DFT results

NiPt (space group Pm-3m), on the lattice of NiHg by GGA-PBEsol → mean distance to the closest neighbouring atom 2.683 Å, ⟨d⟩ from the Pt site to its 8 NNs 2.683 Å
wolframite NiO4W, -1.2% axial strain in the [100] direction by GGA-PBE → electron effective mass m* 0.91 m_e
CaGa2S4 (space group Cccm), -1.5% axial strain in the [100] direction by GGA-PBEsol (remark: doubtful) → hole effective mass (harmonic mean over directions) 0.708 m_e
MoSe2Te2W (space group P3m1), ε_biax = -1.5% in the (0001) plane by HSE → calculated direct band gap 1.760 eV
FS3ScZn2 (space group P-6m2) by optB88-vdW → average volume per atom 16.0 Å^3/atom
MgAg2 (space group Immm) by GGA-PBEsol → average volume per atom 17.2 Å^3/atom
GeSi3 (space group Cm), -0.75% axial strain in the [100] direction by GGA-PBEsol → average volume per atom 20.7 Å^3/atom
PdFe (space group P4/mmm), on the lattice of NiFe by GGA-PBE → mean distance to the closest neighbouring atom 2.516 Å, ⟨d⟩ from the Pd site to its 12 NNs 2.519 Å
hcp Zr by PBEsol+SOC → electronic density of states near the Fermi level (within about 0.2 eV) 1.020 states/eV per atom
zinc-blende CGe (space group F-43m), ε_biax = +2% in the (001) plane by GW (G0W0 from PBE) → calculated bandgap 1.88 eV
zinc-blende NSc (space group F-43m) by r²SCAN (remark: doubtful: it includes the strain energy of another functional's geometry) → energy relative to the rock-salt phase 348.3 meV/atom
MgSeSnTe (space group P3m1), keeping the PbMgSeTe lattice by PBE0@PBE → calculated direct band gap 2.562 eV